At the DFT (r2SCAN) level, P substituting for O (next to 1 Mg and 3 Ti) in karrooite (MgTi2O5) (Cmcm) (1 in 30) shows a net spin moment of the cell of 1 μB and a largest spin moment on one atom of 0.456 μB.
At the hybrid DFT (HSE06) level, O replacing Se in alpha-GeSe (Pnma) (1 of 16 replaced) shows a calculated widest gap near the Fermi level of 1.521 eV and a calculated gap between filled and empty levels of 1.521 eV. Experiment gives undoped GeSe (orthorhombic distorted rocksalt, Pnma) a band gap of 1.1 eV.
According to DFT (r2SCAN), Co substituting for Ir (site 2 of 4) in monoclinic BaIrO3 (C2/m) (1 in 6) has a density of states within about 0.4 eV of the Fermi level of 0.356 states/eV per atom, a spin polarisation near the Fermi level of -48.06 %, a net spin moment of the cell of 4 μB and a largest spin moment on one atom of 0.654 μB.
At the AM05 level, a neutral interstitial Li atom in GaNiTlF6 (P312) (calculated in a cell of 27 atoms) shows a net spin moment of the cell of 5 μB and a largest spin moment on one atom of 1.440 μB.
At the DFT (r2SCAN) level, FeF3 (I41/amd) shows a calculated widest gap near the Fermi level of 2.229 eV and a calculated gap between filled and empty levels of 2.229 eV.
According to DFT (r2SCAN), Bi replacing Ru in CsCl-type RuV (1 of 16 replaced) has a substitution energy of 3.40 eV.
According to DFT (r2SCAN), a (11-20)-oriented surface of SnGe4SSe4 (R3m) (5.9 Å thick layer) has an electron affinity of 4.26 eV.
At the DFT-LDA level, Zr replacing Nb in NbTaN2 (Imm2) (20% Zr substitution) shows a calculated widest gap near the Fermi level of 0.371 eV and a calculated gap between filled and empty levels of 0.000 eV.